DFT results

Crystal & Symmetry & Theory & E$_{form}$ [eV per atom] \\
\hline
TiV2Se6 & C2/m & r2SCAN+rVV10 & -0.99 \\
Hg$_{3}$B$_{2}$O$_{6}$ & R$\bar{3}$c, no. 167 & r2SCAN+rVV10 & -1.45 \\
C16H14BrCuN2O & P-1 & r2SCAN+rVV10 & -0.09 \\
cobalt palladium selenide CoPd$_{2}$Se$_{4}$ & C2/m, no. 12 & r2SCAN meta-GGA & -0.27 \\
Sc$_{5}$P$_{4}$Se & I4/m, no. 87 & r2SCAN meta-GGA & -1.78 \\
Sr$_{2}$NiCu$_{6}$Zn intermetallic & C2/m, no. 12 & r2SCAN meta-GGA & -0.03 \\
sodium nickel palladium fluoride Na$_{2}$NiPdF$_{8}$ & Cmmm, no. 65 & r2SCAN+U & -2.20 \\
CrMn$_{3}$ intermetallic & P4/mmm, no. 123 & r2SCAN meta-GGA & 0.02 \\
Au$_{2}$Tl$_{2}$P$_{2}$Se$_{6}$ & C2/m, no. 12 & r2SCAN+rVV10 & -0.25 \\
rhodium platinum phosphide RhPtP & Pcca, no. 54 & r2SCAN meta-GGA & -0.59 \\
cesium indium plutonium oxide Cs$_{2}$InPu$_{3}$O$_{12}$ & R$\bar{3}$m, no. 166 & r2SCAN meta-GGA & -2.41 \\
Nb$_{4}$GaSe$_{4}$S$_{4}$ & F$\bar{4}$3m, no. 216 & r2SCAN meta-GGA & -1.03 \\
Ba$_{2}$AgIn$_{2}$ intermetallic & C2/m, no. 12 & r2SCAN meta-GGA & -0.47 \\
TiW$_{2}$Ir$_{9}$ intermetallic & P4/mmm, no. 123 & r2SCAN meta-GGA & -0.50 \\
rubidium lithium gallium fluoride Rb$_{3}$Li$_{2}$GaF$_{9}$ & P$\bar{3}$m1, no. 164 & r2SCAN meta-GGA & -2.85 \\
V3MoFe2 & P4/mmm & r2SCAN meta-GGA & -0.06 \\
RhPt intermetallic & R$\bar{3}$m, no. 166 & r2SCAN meta-GGA & 0.00 \\
AuGeS & Pca2$_{1}$, no. 29 & r2SCAN meta-GGA & -0.13 \\
Pd$_{6}$PtBi$_{2}$ intermetallic & C2/m, no. 12 & r2SCAN meta-GGA & -0.18 \\
Mg$_{2}$Ni$_{3}$Ga$_{4}$ intermetallic & Fmmm, no. 69 & r2SCAN meta-GGA & -0.30 \\
MnPd$_{5}$Sn intermetallic & P4/mmm, no. 123 & r2SCAN meta-GGA & -0.40 \\
MoPd$_{4}$Pt$_{5}$ intermetallic & P4/mmm, no. 123 & r2SCAN meta-GGA & -0.13 \\
Y$_{2}$Ag$_{2}$Al$_{3}$ intermetallic & C2/m, no. 12 & r2SCAN meta-GGA & -0.43 \\
V$_{2}$PdPt intermetallic & Cmmm, no. 65 & r2SCAN meta-GGA & -0.43 \\